First-principles data

[r2SCAN with semicore states] gallium zinc oxide (amorphous, 1 Ga per 2 Zn), Zn atom (bonded to 4 O at 1.90 to 2.10 Å), non-defective cell, melt-quench realization 7 (remark: such values missed their lab check; a learned potential made the glass; the sign means little, as η is near 1): ⁶⁷Zn quadrupole coupling C_Q (eQV_zz/h) = -19.4 MHz
[r2SCAN meta-GGA] gallium zinc oxide (amorphous, 1 Ga per 5 Zn), Zn atom (bonded to 5 O; to 4 O without the defect; 3.57 Å from the defect) at interstitial H (charge -1; as a hydroxyl; nearest metals Zn at 2.4 Å, Zn at 2.6 Å, Zn at 2.7 Å, Zn at 2.7 Å and Zn at 2.7 Å) (remark: such values missed their lab check; a learned potential made the glass; metals trap two of the electrons, and in HSE06 such forms are almost never as stable as charge +1; includes a lasting rearrangement of the glass): ⁶⁷Zn quadrupole coupling C_Q (eQV_zz/h) = 23.2 MHz, EFG asymmetry parameter η = 0.36
[HSE06 on r2SCAN geometries] indium zinc oxide (amorphous, 1 In per 2 Zn), Zn atom (bonded to 4 O; 2.45 Å from the defect) at interstitial H (charge +1; as a hydroxyl; nearest metals Zn at 2.3 Å, Zn at 2.4 Å, Zn at 2.5 Å, In at 2.6 Å and Zn at 2.7 Å) (remark: such values missed their lab check; a learned potential made the glass; includes a lasting rearrangement of the glass): ⁶⁷Zn quadrupole coupling C_Q (eQV_zz/h) = 14.6 MHz